| compound | space group | method | net magnetic moment μ [μ_B/atom] |
|---|---|---|---|
| cubic MgSO3 | P-43m | PBE | 0.00 |